Crystal  Space group  Theory  Result
Ti2P  Pnma  r2SCAN meta-GGA  K0 163 GPa
Ga2Cu5Sr  Immm  r2SCAN meta-GGA  mean net atomic charge of Sr from Bader analysis 1.35 e; mean net atomic charge of Cu from Bader analysis -0.23 e; mean net atomic charge of Ga from Bader analysis -0.09 e
CuCa2O2Br2  I4/mmm  r2SCAN meta-GGA  TN 233 K; mean-field critical temperature 455 K; θCW -260 K; magnon bandwidth 512 meV; maximum magnon velocity 160 km/s
In5Ni2Sr  Immm  r2SCAN meta-GGA  Re εr at 633 nm wavelength -4.8; dielectric loss factor ε″ at 633 nm wavelength 17
Mn5MgCl12  C2/m  r²SCAN+U+rVV10 shifted to the HSE06 gap  static index of refraction (electronic only) 1.80; clamped-ion dielectric permittivity ε(∞) 3.24; refractive index at 589 nm 1.83; double refraction at long wavelengths 0.043; optical birefringence at 589 nm 0.046; constringence 42
C7H7Cl2NO2S  P-1  r²SCAN+rVV10  ΔHf -0.3 eV/atom
Ga7NiLa2  P4mm  r2SCAN meta-GGA  ΔHf -0.6 eV/atom
NbK5O4Cl2  Amm2  r2SCAN meta-GGA  ⟨V_Bader⟩(K) 20.9 Å^3; ⟨V_Bader⟩(Nb) 12.4 Å^3; ⟨V_Bader⟩(O) 21.2 Å^3; ⟨V_Bader⟩(Cl) 35.0 Å^3
CsU2P3O12  P21/c  r²SCAN+U  magnetic moment per atom 0.2 μ_B/atom
GaRh4Fe3  P4/mmm  r2SCAN meta-GGA  absorptive part of the interband relative permittivity at 0.5 eV 23; absorptive part of the interband relative permittivity at 0.75 eV 19; absorptive part of the interband relative permittivity at 1 eV 19; absorptive part of the interband relative permittivity at 1.25 eV 25; absorptive part of the interband relative permittivity at 1.5 eV 28; absorptive part of the interband relative permittivity at 2 eV 27
Mg2AgZnGa  P21/m  r2SCAN meta-GGA  L* 88; a* 0.00; CIE b* -2; metric chroma C*ab 2
MnAu5Al2  Pbam  r2SCAN meta-GGA  ⟨V_Bader⟩(Mn) 10.5 Å^3; ⟨V_Bader⟩(Au) 21.4 Å^3; ⟨V_Bader⟩(Al) 7.5 Å^3
IrCrTi2  P4/mmm  r2SCAN meta-GGA  L* 80; a* 3; CIE b* 0.00; metric chroma C*ab 3
U3NaCs3Se8  R-3m  r²SCAN+rVV10  principal EFG component Vzz at the Cs site -11.5 ×10²¹ V/m²; cesium electric field gradient (EFG) asymmetry parameter 0.74; magnitude of the Cs quadrupole coupling constant 0.953 MHz; highest nuclear quadrupole resonance frequency of cesium 0.192 MHz; principal EFG component Vzz at the Na site 0.31 ×10²¹ V/m²; sodium electric field gradient (EFG) asymmetry parameter 0.00
Sc4P3  I-43d  r2SCAN meta-GGA  Re εr at 633 nm wavelength 3.8; dielectric loss factor ε″ at 633 nm wavelength 10
ZnPd4MgSc2  R-3m  r2SCAN meta-GGA  L* 71; a* 2; CIE b* 8; metric chroma C*ab 8